Computed values

DFT (r2SCAN) run on Cu6Zn2Ge (space group P-1) finished: bulk elastic modulus = 139 GPa
DFT (r2SCAN) run on Ca5 S6 Y1 (space group C2/m) finished: bulk elastic modulus = 67 GPa